crystal, space group, case, functional, remark, result
beryllium phosphide (BeP2), "P21/c, No. 14", -, r2SCAN + spin-orbit coupling, -, undoped conductivity σ divided by scattering time τ at 600 K 7.1e-05 ×10¹⁸ per Ω m s; undoped conductivity σ divided by scattering time τ at 900 K 0.0065 ×10¹⁸ per Ω m s
molybdenum silicide (Mo2Si), "I4/mcm, No. 140", -, r²SCAN, -, plasma frequency along the a axis 4.0 eV; Drude plasma energy ħω_p in the c direction 6.2 eV
indium sulfide (InS), "I4/mmm, No. 139", -, HSE06 + spin-orbit coupling, -, thermoelectric power of the undoped crystal at 300 K 114 μV K⁻¹; thermoelectric power of the undoped crystal at 600 K 23 μV K⁻¹; thermoelectric power of the undoped crystal at 900 K -12 μV K⁻¹
tin telluride (Sn2Te5), "C2/m, No. 12", -, HSE06 + spin-orbit coupling, -, intrinsic thermopower along the most conductive direction at 300 K 257 μV K⁻¹; intrinsic thermopower along the most conductive direction at 600 K 176 μV K⁻¹; intrinsic thermopower along the most conductive direction at 900 K 141 μV K⁻¹; thermoelectric power of the undoped crystal along its second-best conducting axis at 300 K -288 μV K⁻¹; thermoelectric power of the undoped crystal along its second-best conducting axis at 600 K -176 μV K⁻¹; thermoelectric power of the undoped crystal along its second-best conducting axis at 900 K -91 μV K⁻¹
lithium iron fluoride (Li2FeF5), "C2/c, No. 15", -, r2SCAN+U, -, root-mean-square displacement of lithium atoms along a at 298 K 0.129 angstrom; rms displacement of Li along the b axis at 298 K 0.125 angstrom; Li c-axis RMS displacement at 298 K 0.150 angstrom; root-mean-square displacement of iron atoms along a at 298 K 0.098 angstrom; rms displacement of Fe along the b axis at 298 K 0.084 angstrom; Fe c-axis RMS displacement at 298 K 0.082 angstrom
intermetallic SrIn2, "P63/mmc, No. 194", mobile holes (h⁺), HSE06 + spin-orbit coupling, -, Seebeck coefficient S at T = 900 K and doping concentration 1e+18 cm⁻³ -52 μV K⁻¹; Seebeck coefficient S at T = 900 K and doping concentration 1e+19 cm⁻³ -51 μV K⁻¹; Seebeck coefficient S at T = 900 K and doping concentration 1e+20 cm⁻³ -41 μV K⁻¹; Seebeck coefficient S at T = 900 K and doping concentration 1e+21 cm⁻³ 40 μV K⁻¹
zinc manganese scandium sulfide (ZnMnScS4), "Imma, No. 74", at 600 K, r²SCAN, -, frequency at which the normalised accumulated lattice thermal conductivity reaches 50% 48 1/cm; frequency at which the normalised accumulated lattice thermal conductivity reaches 90% 139 1/cm
Ti2PbC, P63/mmc, -, r²SCAN, -, "pressure shift rate of the highest-frequency vibrational mode 4.9 cm-1/GPa; mode Grüneisen parameter of the highest-frequency phonon 1.05; lowest mode Grüneisen parameter γi, excluding modes below 50 cm-1 1.0; K 129 GPa"
sodium titanium oxide (Na4TiO4), "P-1, No. 2", -, HSE, -, high-frequency dielectric constant 2.59; refr. index 1.61; double refraction 0.023; electronic zero-frequency reflectivity R(0) 0.055; electronic part of the polarisability (αel) 10.4 Å³ per formula unit
HfGeTe, "P4/nmm, No. 129", -, r²SCAN, -, unscreened plasma energy ħω_pl 3.7 eV; RMS Fermi speed 0.79 ×10⁶ m/s; spin-summed density of states at the Fermi energy 0.20 per eV per atom; electron–phonon coupling constant λ 0.18; transport EPC parameter 0.20; λtr-weighted median phonon energy 19 meV
Co3Fe(PO4)4, "Pm, No. 6", -, r2SCAN+U, without LO-TO splitting, highest optical phonon frequency at Γ 1185 1/cm
potassium sodium oxide (KNaO), "P4/nmm, No. 129", -, r²SCAN, -, formation energy from the elements -1.26 eV/atom